First-principles data

| Formula | Symmetry | Case | Theory | Remark | Result |
|---|---|---|---|---|---|
| In6NPAs4 | Pm | neutral In vacancy (site 1 of 6), 24-atom cell | r2SCAN+D4 | doubtful: the moment doesn't fit the electron count, so bands are partly filled on this k-mesh | net magnetic moment of the simulation cell (spin only) 0.779 μ_B; largest local magnetic moment (spin contribution) 0.259 μ_B |
| 3R-GaSe | - | In_Se defect (site 2 of 2), 1 in 14 | MS0 | - | net magnetic moment of the simulation cell (spin only) 0.970 μ_B; largest local magnetic moment (spin contribution) 0.147 μ_B |
| scheelite-type BaWO4 | I41/a | Ga substituting for W, 1 in 8 | r2SCAN | - | net magnetic moment of the simulation cell (spin only) 3 μ_B; largest local magnetic moment (spin contribution) 0.637 μ_B |
| AgRhGeS4 | Imma | neutral Va_Ge defect, 28-atom cell | PBEsol+SOC | doubtful: the moment doesn't fit the electron count, so bands are partly filled on this k-mesh | net magnetic moment of the simulation cell (spin only) 1.026 μ_B; largest local magnetic moment (spin contribution) 0.180 μ_B; maximum absolute m_orb over all atomic sites 0.005 μ_B |
| Li2CrO2F | P-3m1 | neutral F vacancy, 24-atom cell | N12 | not the ground state | net magnetic moment of the simulation cell (spin only) 11 μ_B; largest local magnetic moment (spin contribution) 2.603 μ_B |
| LiBaP | P-6m2 | La substituting for Ba, 1 in 8 | optB88-vdW | doubtful: the moment doesn't fit the electron count, so bands are partly filled on this k-mesh | net magnetic moment of the simulation cell (spin only) 0.786 μ_B; largest local magnetic moment (spin contribution) 0.112 μ_B |
| NiCo2O4 | I4_1/amd | neutral Va_Ni defect, 28-atom cell | HSE06 | - | net magnetic moment of the simulation cell (spin only) 8 μ_B; largest local magnetic moment (spin contribution) 1.993 μ_B |
| SrHfO3 | Cmcm | Ce_Sr defect (4-fold site), 1 in 8 | TM | doubtful | net magnetic moment of the simulation cell (spin only) 1.273 μ_B; largest local magnetic moment (spin contribution) 1.194 μ_B |
| Li3BrI2 | Imm2 | Te_I defect, 1 in 18 | r2SCAN | - | net magnetic moment of the simulation cell (spin only) 1 μ_B; largest local magnetic moment (spin contribution) 0.487 μ_B |
| Co4B6O13 | I-43m | neutral Va_B defect, 46-atom cell | r2SCAN+rVV10 | not the ground state | net magnetic moment of the simulation cell (spin only) 27 μ_B; largest local magnetic moment (spin contribution) 2.747 μ_B |
| Rb2ReFCl5 | I4mm | Br_Cl defect (site 1 of 2), 1 in 20 | GAM | - | net magnetic moment of the simulation cell (spin only) 12 μ_B; largest local magnetic moment (spin contribution) 2.340 μ_B |
| In5AlP6 | Pmm2 | neutral Al_P defect (site 3 of 4), 24-atom cell | r2SCAN+D4 | doubtful: the moment doesn't fit the electron count, so bands are partly filled on this k-mesh | net magnetic moment of the simulation cell (spin only) 0.767 μ_B; largest local magnetic moment (spin contribution) 0.061 μ_B |
| LiBH4 | Ama2 | Ge_B defect, 1 in 8 | PBEsol+D3 | - | net magnetic moment of the simulation cell (spin only) 1 μ_B; largest local magnetic moment (spin contribution) 0.127 μ_B |
| Ba4SrTe5 | R-3m | As substituting for Te (site 2 of 3), 1 in 20 | r2SCAN+D4 | - | net magnetic moment of the simulation cell (spin only) 1 μ_B; largest local magnetic moment (spin contribution) 0.643 μ_B |
| ZrTe5 | Cmcm | Co_Zr defect, 1 in 6 | HSE06+SOC | doubtful: the moment doesn't fit the electron count, so bands are partly filled on this k-mesh | net magnetic moment of the simulation cell (spin only) 2.725 μ_B; largest local magnetic moment (spin contribution) 2.352 μ_B; maximum absolute m_orb over all atomic sites 0.130 μ_B |
| CsBaIrH6 | F-43m | neutral Ba_i defect, 72-atom cell | r2SCAN | doubtful: the moment doesn't fit the electron count, so bands are partly filled on this k-mesh | net magnetic moment of the simulation cell (spin only) 1.054 μ_B; largest local magnetic moment (spin contribution) 0.045 μ_B |